## monoclinic BeHg2Te3 in No. 9, temperature: 300
Boltzmann equation in r²SCAN results
lattice thermal conductivity (κxx + κyy + κzz)/3 at 300 K in r2SCAN: 0.753 W/m·K
minimum over directions of the lattice thermal conductivity κl at 300 K from r2SCAN Boltzmann transport: 0.71 W/m·K
ratio of maximum to minimum directional lattice thermal conductivity at 300 K from the Boltzmann transport equation with the r2SCAN functional: 1.20
mean phonon Γ/ω at 300 K (r2SCAN BTE): 4.78 %
off-diagonal share of the lattice thermal conductivity at 300 K from r2SCAN Boltzmann transport: 12.32 %

## Fe3Co3Si2 in R3m
r²SCAN+DMFT at 600 K with a fixed double counting, paramagnetic, with an assumed rate for phonons results
DMFT-calculated specific electrical resistance at 600 K: 173.5 micro-ohm cm
thermopower S (DMFT, PM phase, 600 K): -37 μV/K

## kesterite Ag2ZnGeS4 in I-4, (112) surface
r²SCAN results
surface energy per unit area: 0.53 J/m^2

## orthorhombic CuLaBaTe3 in No. 62
HSE06 results
HSE06 conduction-band complexity factor: 1.1
minimum eigenvalue of the electron effective mass tensor at the HSE06 level: 0.29 mₑ
largest principal electron effective mass (HSE06): 0.74 mₑ
smallest HSE06 direct gap between the first and second conduction bands near the band edge: 0.37 eV
assured electron complexity factor (HSE06): 1.1
assured HSE06 electron DOS effective mass: 0.52 mₑ

## hexagonal RhMg2Ge in No. 194
r²SCAN+rVV10, from the Fermi surface results
average plasma frequency ωp: 5.16 eV

## cubic In2La6O in No. 225
PBEsol results
bulk modulus B0: 44 GPa

## monoclinic IrGaSr2O6 in No. 12
r²SCAN results
calculated density: 7.43 g cm⁻³
energy above the convex hull of competing phases: 17 meV per atom
energy of cohesion: 5.20 eV/atom
DOS at EF: 0.28 per eV per atom

## Ag2Au8In in C2/m
r²SCAN results
shear modulus G: 22 GPa
modulus of elasticity in tension: 62 GPa

## tetragonal ordered MgSe0.5S0.5 in No. 115
r²SCAN+rVV10 results
maximum electromechanical coupling coefficient k_t²: 2.0 %
maximum longitudinal piezoelectric strain coefficient: 5.9 pC/N
maximum longitudinal piezoelectric stress coefficient: 0.33 C/m²
largest thin-film transverse piezoelectric coefficient e31,f: 0.30 C/m²
maximum longitudinal piezoelectric voltage coefficient: 97.9 mV m/N
maximum piezoelectric energy-harvesting FOM (e31,f)²/(ε_0ε_r): 1.5 GPa

## hexagonal Pd3Mg2Sc3 in No. 193
r²SCAN results
electrical resistivity of a square nanowire 8 nm wide at 300 K (r2SCAN, with any SOC correction): 75.3 micro-ohm cm
r2SCAN Drude scattering time τ of electrons at 300 K, including any SOC correction: 7.8 fs
Ziman resistivity ρe-ph at T = 77 K (r²SCAN plus SOC correction, if any): 13.12 micro-ohm cm
Drude plasma frequency from r2SCAN, SOC-corrected where applicable: 2.95 eV
temperature coefficient of the phonon-limited resistivity at 300 K: 0.354 % per K
resistivity along the most resistive direction divided by that along the least resistive (r²SCAN, any spin-orbit correction included): 1.31

## monoclinic Ga2Ca3N4 in No. 15
HSE06 results
total magnetic moment per atom: 0.00 μB per atom

## La(CN2)F in Cmcm
optB86b-vdW results
V/N: 13.1 Å³ per atom

## monoclinic ordered AgIn0.5Al0.5SeS in No. 5
derived from AMSET without the carriers' screening of phonons (r²SCAN's bands fitted to HSE06's, with spin-orbit coupling), and from the phonons' Boltzmann equation (r²SCAN) results
peak n-type ZT at 900 K with the lattice thermal conductivity scaled from 300 K: 1.137

## Li2CoO2F in P-3m1
r²SCAN+U results
shear modulus G: 90 GPa
modulus of elasticity in tension: 220 GPa

## orthorhombic Sn4Pd2Pr in No. 63, (111) surface
r²SCAN+rVV10 results
surface energy per unit area: 1.22 J/m^2

## hexagonal LiSiB in No. 186
r²SCAN results
bulk modulus B0: 119 GPa